Calculated properties

## the reaction C2H4* → CH2CH* + H* on Si-terminated TaSi2(10-12)
RPBE//rev-vdW-DF2 results
remark: not checked against measurements
surface reaction energy ΔE, each adsorbate in its own cell: -0.03 eV

## H-elimination step cyclo[C(CH3)CH2CH2CH2CH]* → cyclo[C(CH3)CH2CH2CHCH]* + H* on an Ir(211) slab
r2SCAN+rVV10//rev-vdW-DF2 results
remark: not checked against measurements
surface reaction energy ΔE, each adsorbate in its own cell: -0.71 eV